DFT results

Bi2Y4SbSe (P2/m, No. 10)
functional: r2SCAN+rVV10
width of the hyperbolic region: 0.00 eV
average imaginary part of the interband relative permittivity (800–2500 nm): 3.6

Zn3Au2Ba (C2/m, No. 12)
functional: r2SCAN meta-GGA
mean atomic volume: 22 Å³/atom